DFT results

1. Pt5NiFe (Imm2): GGA-PBEsol formation energy from the elements -0.09 eV atom⁻¹
2. CaBiO2I (Cmcm): HSE06 formation energy from the elements -1.87 eV atom⁻¹
3. Mo2Pb3CaO10 (Pmm2): r2SCAN+rVV10 formation energy from the elements -1.98 eV atom⁻¹
4. In3La5 (I4/mcm): HSE06 (remark: doubtful: it includes the strain energy of another functional's geometry) formation energy from the elements -0.54 eV atom⁻¹
5. Sr3SiCl2 (Immm): PET-MAD-S 1.6 (machine-learned potential) formation energy from the elements -1.65 eV atom⁻¹
6. Y3N2 (R-3m): r²SCAN formation energy from the elements -1.53 eV atom⁻¹
7. ScNi3PtAu (R3m): r²SCAN formation energy from the elements -0.49 eV atom⁻¹
8. Al3NiPt2Hf3 (P-62m): HSE06 (remark: doubtful: it includes the strain energy of another functional's geometry) formation energy from the elements -1.02 eV atom⁻¹
9. Cu2K4AsSb (Amm2): GGA-PBEsol formation energy from the elements -0.30 eV atom⁻¹
10. Mg8Sb3AsN2 (Amm2): HSE06 (remark: doubtful: it includes the strain energy of another functional's geometry) formation energy from the elements -0.55 eV atom⁻¹
11. Zr2Sr2Sb2OF2 (I4/mmm): GGA-PBEsol formation energy from the elements -2.34 eV atom⁻¹
12. Ga4Tl4S6TeSe (Cm): optB88-vdW (remark: doubtful: it includes the strain energy of another functional's geometry) formation energy from the elements -0.44 eV atom⁻¹
13. trisilver tetroxide (P21/c): GGA-PBEsol formation energy from the elements -0.08 eV atom⁻¹
14. Ga3AlPAs2Sb (P1): SCAN (remark: doubtful: it includes the strain energy of another functional's geometry) formation energy from the elements -0.36 eV atom⁻¹
15. Al2Ag5 (I4/mmm): GGA-PBEsol formation energy from the elements -0.08 eV atom⁻¹
16. AlGa2AsTe2S (Cm): MACE-MPA-0 (machine-learned potential) formation energy from the elements -0.48 eV atom⁻¹